Computed values

compound & symmetry & case & experimental value & functional & result \\
\hline
Bi2Ge3O9 & P63/m & Se substituting for Ge, 1 in 6 & - & GW (G0W0 from r2SCAN) & computed maximum bandgap in the neighbourhood of the Fermi energy 4.559 eV; computed E_gap (HOMO-LUMO) 4.559 eV \\
stannite-type Cu₂ZnGeS₄ & - & As atom occupying a Ge lattice site (As_Ge), 1/5 substitution & undoped Cu2ZnGeS4 (stannite, I-42m): band gap = 2.25 eV (300 K, direct) & HSE06 & computed maximum bandgap in the neighbourhood of the Fermi energy 0.603 eV; computed E_gap (HOMO-LUMO) 0.601 eV; net μ_spin per cell 1 μB; largest local magnetic moment (spin contribution) 0.137 μB \\